Calculations on tetragonal (P42/nmc) HfO2 with uncompensated vacancies on 4.69% of the O sites (stress-free, Hf32O61 cell) with r2SCAN+rVV10 (remark: not checked against measurements) yield a shortest lattice parameter of the pseudocubic cell of 5.035 Å, an intermediate pseudo-cubic cell parameter of 5.038 Å and a largest pseudocubic lattice parameter of 5.164 Å. Calculations on zirconium-substituted tetragonal HfO2 (P42/nmc) with a cation doping level of 50% and sequential dopant filling of adjacent cation layers parallel to (100) of the ferroelectric phase (stress-free, Hf16Zr16O64 cell) with r²SCAN yield a shortest lattice parameter of the pseudocubic cell of 5.075 Å, an intermediate pseudo-cubic cell parameter of 5.075 Å and a largest pseudocubic lattice parameter of 5.213 Å. Calculations on scandium-doped HfO2, antipolar orthorhombic phase (Pbca), 18.8% of cation sites doped, 4.69% of oxygen sites vacant as compensation (stress-free, one quasi-random Hf26Sc6O61 cell) with r²SCAN (remark: not checked against measurements) yield a shortest lattice parameter of the pseudocubic cell of 5.024 Å, an intermediate pseudo-cubic cell parameter of 5.077 Å and a largest pseudocubic lattice parameter of 5.184 Å. Calculations on m-HfO2 (P21/c) with Zr on 75% of cation sites, layered dopant ordering in contiguous cation planes normal to the polar-phase c axis (stress-free, Zr24Hf8O64 cell) with LDA yield a shortest lattice parameter of the pseudocubic cell of 5.075 Å, an intermediate pseudo-cubic cell parameter of 5.171 Å and a largest pseudocubic lattice parameter of 5.234 Å. Calculations on monoclinic (P21/c) HfO2 with Mg on 3.12% of the cation sites and compensating vacancies on 1.56% of the O sites (clamped to the polar phase's (111) plane at -1% biaxial strain, in its own lowest orientation, one quasi-random Hf31MgO63 cell) with GGA-PBEsol (remark: not checked against measurements; the monoclinic phase is strongly distorted) yield a shortest lattice parameter of the pseudocubic cell of 5.035 Å, an intermediate pseudo-cubic cell parameter of 5.148 Å and a largest pseudocubic lattice parameter of 5.354 Å. Calculations on t-Hf0.5Zr0.5O2:Gd (P42/nmc) with 12.5% Gd on the cation sublattice and 3.12% charge-compensating V_O on the O sublattice (stress-free, one quasi-random Hf14Zr14Gd4O62 cell) with r²SCAN (remark: not checked against measurements; the tetragonal cell is distorted, and is tetragonal only on average; nearer to cubic than to tetragonal) yield a shortest lattice parameter of the pseudocubic cell of 5.136 Å, an intermediate pseudo-cubic cell parameter of 5.150 Å and a largest pseudocubic lattice parameter of 5.155 Å. With r2SCAN+rVV10, we obtain for tetragonal (P42/nmc) ZrO2 with Al on 6.25% of the cation sites, compensating vacancies on 1.56% of the O sites and uncompensated vacancies on 3.12% of the O sites (stress-free, one quasi-random Zr30Al2O61 cell) (remark: not checked against measurements) a shortest lattice parameter of the pseudocubic cell of 5.055 Å, an intermediate pseudo-cubic cell parameter of 5.055 Å and a largest pseudocubic lattice parameter of 5.170 Å. With r²SCAN, we obtain for the polar Pca2₁ phase of ZrO2 with 3.12 cat.% Ba and compensating vacancies on 1.56% of O sites (clamped to the polar phase's (001) plane at -2% biaxial strain, in its own lowest orientation, one quasi-random Zr31BaO63 cell) (remark: not checked against measurements) a shortest lattice parameter of the pseudocubic cell of 4.973 Å, an intermediate pseudo-cubic cell parameter of 5.202 Å and a largest pseudocubic lattice parameter of 5.325 Å. With GGA-PBEsol, we obtain for polar orthorhombic ZrO2 (space group Pca2_1) with 6.25% of the cations replaced by Y and 6.25% by Ta (clamped to the polar phase's (001) plane at +2% biaxial strain, in its own lowest orientation, one quasi-random Zr28Y2Ta2O64 cell) (remark: not checked against measurements) a shortest lattice parameter of the pseudocubic cell of 4.996 Å, an intermediate pseudo-cubic cell parameter of 5.160 Å and a largest pseudocubic lattice parameter of 5.366 Å. With r2SCAN+rVV10, we obtain for tetragonal (P42/nmc) HfO2 with Mn on 9.38% of the cation sites and compensating vacancies on 4.69% of the O sites (stress-free, one quasi-random Hf29Mn3O61 cell) (remark: not checked against measurements; the tetragonal cell is distorted, and is tetragonal only on average) a shortest lattice parameter of the pseudocubic cell of 5.070 Å, an intermediate pseudo-cubic cell parameter of 5.077 Å and a largest pseudocubic lattice parameter of 5.078 Å. With r2SCAN+rVV10, we obtain for Sn-doped tetragonal Hf0.5Zr0.5O2 (P42/nmc) with 6.25% of the cation sites substituted (stress-free, one quasi-random Hf15Zr15Sn2O64 cell) (remark: not checked against measurements) a shortest lattice parameter of the pseudocubic cell of 5.067 Å, an intermediate pseudo-cubic cell parameter of 5.067 Å and a largest pseudocubic lattice parameter of 5.209 Å. Calculations on lanthanum–cerium co-doped tetragonal ZrO2 (P42/nmc), on 6.25% and 3.12% of cation sites respectively, with 1.56% of O sites vacant as compensation (stress-free, one quasi-random Zr29La2CeO63 cell) with r²SCAN (remark: not checked against measurements) yield a shortest lattice parameter of the pseudocubic cell of 5.150 Å, an intermediate pseudo-cubic cell parameter of 5.157 Å and a largest pseudocubic lattice parameter of 5.240 Å. With r2SCAN+rVV10, we obtain for the polar Pca2₁ phase of ZrO2 with 3.12 cat.% Mg and compensating vacancies on 1.56% of O sites (clamped to the polar phase's (001) plane at +3% biaxial strain, in its own lowest orientation, one quasi-random Zr31MgO63 cell) (remark: not checked against measurements) a shortest lattice parameter of the pseudocubic cell of 4.972 Å, an intermediate pseudo-cubic cell parameter of 5.210 Å and a largest pseudocubic lattice parameter of 5.419 Å. Calculations on t-Hf0.5Zr0.5O2:Zn (P42/nmc) with 3.12% Zn on the cation sublattice and 1.56% charge-compensating V_O on the O sublattice (clamped to the polar phase's (001) plane at -2% biaxial strain, in its own lowest orientation, one quasi-random Zr16Hf15ZnO63 cell) with GGA-PBEsol (remark: not checked against measurements) yield a shortest lattice parameter of the pseudocubic cell of 4.932 Å, an intermediate pseudo-cubic cell parameter of 5.131 Å and a largest pseudocubic lattice parameter of 5.192 Å. Calculations on Pbcn-phase HfO2 with Sc and Ta substituting 3.12% and 3.12% of the cations, respectively (stress-free, one quasi-random Hf30ScTaO64 cell) with r2SCAN+rVV10 (remark: not checked against measurements) yield a shortest lattice parameter of the pseudocubic cell of 4.893 Å, an intermediate pseudo-cubic cell parameter of 5.200 Å and a largest pseudocubic lattice parameter of 5.712 Å. With GGA-PBEsol, we obtain for monoclinic (P21/c) HfO2 with Al on 3.12% of the cation sites, Sc on 3.12% of the cation sites and compensating vacancies on 1.56% of the O sites (stress-free, one quasi-random Hf30AlScO63 cell) (remark: not checked against measurements) a shortest lattice parameter of the pseudocubic cell of 5.099 Å, an intermediate pseudo-cubic cell parameter of 5.160 Å and a largest pseudocubic lattice parameter of 5.257 Å. With r²SCAN, we obtain for t-phase ZrO2 (space group P42/nmc) with 3.12 cation% Ca and 6.25 cation% Ta (stress-free, one quasi-random Zr29Ta2CaO64 cell) (remark: not checked against measurements) a shortest lattice parameter of the pseudocubic cell of 5.090 Å, an intermediate pseudo-cubic cell parameter of 5.098 Å and a largest pseudocubic lattice parameter of 5.230 Å. Calculations on monoclinic ZrO2, space group P21/c, doped with gadolinium (6.25% of cation sites) and containing 1.56% compensating oxygen vacancies (clamped to the polar phase's (111) plane at +1% biaxial strain, in its own lowest orientation, one quasi-random Zr30Gd2O63 cell) with r²SCAN (remark: not checked against measurements) yield a shortest lattice parameter of the pseudocubic cell of 5.006 Å, an intermediate pseudo-cubic cell parameter of 5.146 Å and a largest pseudocubic lattice parameter of 5.340 Å. With LDA, we obtain for tetragonal P42/nmc ZrO2 with Y substituting 3.12% of the cation sites and F substituting 1.56% of the anion sites (stress-free, one quasi-random Zr31YO63F cell) (remark: not checked against measurements) a shortest lattice parameter of the pseudocubic cell of 5.040 Å, an intermediate pseudo-cubic cell parameter of 5.041 Å and a largest pseudocubic lattice parameter of 5.118 Å. With HSE, we obtain for P21/c ZrO2 co-doped with 6.25% Y and 6.25% Sc on the cation sublattice, charge-compensated by vacancies on 3.12% of O sites (stress-free, one quasi-random Zr28Y2Sc2O62 cell) (remark: not checked against measurements) a shortest lattice parameter of the pseudocubic cell of 5.180 Å, an intermediate pseudo-cubic cell parameter of 5.199 Å and a largest pseudocubic lattice parameter of 5.324 Å. With HSE, we obtain for P21/c Hf0.5Zr0.5O2 co-doped with 6.25% Y on the cation sublattice and 3.12% F on the anion sublattice (stress-free, one quasi-random Hf15Zr15Y2O62F2 cell) (remark: not checked against measurements) a shortest lattice parameter of the pseudocubic cell of 5.168 Å, an intermediate pseudo-cubic cell parameter of 5.198 Å and a largest pseudocubic lattice parameter of 5.332 Å. Calculations on t-Hf0.75Zr0.25O2:Sc (P42/nmc) with 6.25% Sc on the cation sublattice and 1.56% charge-compensating V_O on the O sublattice (stress-free, one quasi-random Hf23Zr7Sc2O63 cell) with r²SCAN (remark: not checked against measurements) yield a shortest lattice parameter of the pseudocubic cell of 5.068 Å, an intermediate pseudo-cubic cell parameter of 5.069 Å and a largest pseudocubic lattice parameter of 5.181 Å. With LDA, we obtain for antipolar orthorhombic (Pbca) HfO2 with Ti on 18.8% of the cation sites (stress-free, one quasi-random Hf26Ti6O64 cell) (remark: not checked against measurements) a shortest lattice parameter of the pseudocubic cell of 4.891 Å, an intermediate pseudo-cubic cell parameter of 4.955 Å and a largest pseudocubic lattice parameter of 5.128 Å. With r²SCAN, we obtain for tetragonal P42/nmc ZrO2 with Y substituting 12.5% of the cation sites and F substituting 6.25% of the anion sites (stress-free, one quasi-random Zr28Y4O60F4 cell) (remark: not checked against measurements) a shortest lattice parameter of the pseudocubic cell of 5.141 Å, an intermediate pseudo-cubic cell parameter of 5.143 Å and a largest pseudocubic lattice parameter of 5.251 Å. Calculations on tetragonal (P42/nmc) Hf0.5Zr0.5O2 with La on 12.5% of the cation sites, Si on 6.25% of the cation sites and compensating vacancies on 3.12% of the O sites (stress-free, one quasi-random Hf13Zr13La4Si2O62 cell) with GGA-PBEsol (remark: not checked against measurements; the tetragonal cell is distorted, and is tetragonal only on average) yield a shortest lattice parameter of the pseudocubic cell of 5.128 Å, an intermediate pseudo-cubic cell parameter of 5.175 Å and a largest pseudocubic lattice parameter of 5.182 Å. Calculations on monoclinic P21/c HfO2 co-doped with La (6.25%) and Nb (6.25%) on the cation sublattice (clamped to the polar phase's (001) plane at -2% biaxial strain, in its own lowest orientation, one quasi-random Hf28La2Nb2O64 cell) with LDA (remark: not checked against measurements) yield a shortest lattice parameter of the pseudocubic cell of 4.917 Å, an intermediate pseudo-cubic cell parameter of 5.099 Å and a largest pseudocubic lattice parameter of 5.319 Å. With GGA-PBEsol, we obtain for yttrium–gallium co-doped tetragonal Hf0.5Zr0.5O2 (P42/nmc), on 3.12% and 3.12% of cation sites respectively, with 1.56% of O sites vacant as compensation (stress-free, one quasi-random Hf15Zr15YGaO63 cell) (remark: not checked against measurements) a shortest lattice parameter of the pseudocubic cell of 5.069 Å, an intermediate pseudo-cubic cell parameter of 5.074 Å and a largest pseudocubic lattice parameter of 5.171 Å. With GGA-PBEsol, we obtain for Ge-doped tetragonal Hf0.5Zr0.5O2 (P42/nmc) with 18.8% of the cation sites substituted (stress-free, one quasi-random Hf13Zr13Ge6O64 cell) (remark: not checked against measurements; the tetragonal cell is distorted, and is tetragonal only on average) a shortest lattice parameter of the pseudocubic cell of 4.993 Å, an intermediate pseudo-cubic cell parameter of 5.031 Å and a largest pseudocubic lattice parameter of 5.248 Å. Calculations on monoclinic HfO2, space group P21/c, doped with calcium (3.12% of cation sites) and containing 1.56% compensating oxygen vacancies (clamped to the polar phase's (111) plane at 0% biaxial strain, in its own lowest orientation, one quasi-random Hf31CaO63 cell) with r²SCAN (remark: not checked against measurements; the monoclinic phase is strongly distorted) yield a shortest lattice parameter of the pseudocubic cell of 5.065 Å, an intermediate pseudo-cubic cell parameter of 5.173 Å and a largest pseudocubic lattice parameter of 5.414 Å. Calculations on cobalt-doped ZrO2, antipolar orthorhombic phase (Pbca), 3.12% of cation sites doped, 1.56% of oxygen sites vacant as compensation (stress-free, one quasi-random Zr31CoO63 cell) with LDA (remark: not checked against measurements) yield a shortest lattice parameter of the pseudocubic cell of 4.982 Å, an intermediate pseudo-cubic cell parameter of 5.037 Å and a largest pseudocubic lattice parameter of 5.202 Å. Calculations on tetragonal (P42/nmc) HfO2 with Y on 12.5% of the cation sites, Si on 6.25% of the cation sites and compensating vacancies on 3.12% of the O sites (stress-free, one quasi-random Hf26Y4Si2O62 cell) with r²SCAN (remark: not checked against measurements) yield a shortest lattice parameter of the pseudocubic cell of 5.098 Å, an intermediate pseudo-cubic cell parameter of 5.129 Å and a largest pseudocubic lattice parameter of 5.138 Å. With r²SCAN, we obtain for antipolar orthorhombic (Pbca) HfO2 with Y on 12.5% of the cation sites and compensating vacancies on 3.12% of the O sites, with the dopants filling adjacent cation planes in turn, normal to the polar phase's a axis (stress-free, Hf28Y4O62 cell) a shortest lattice parameter of the pseudocubic cell of 5.067 Å, an intermediate pseudo-cubic cell parameter of 5.107 Å and a largest pseudocubic lattice parameter of 5.245 Å.